{"compound": "grain-boundary diffusion of Al along the (10-11)[1-210] symmetric tilt boundary of hcp Ru", "method": "RPBE", "remark": "the same calculation in r2SCAN missed its lab check", "solute segregation energy from the preferred site in bulk ruthenium (negative for binding) [eV]": -0.46}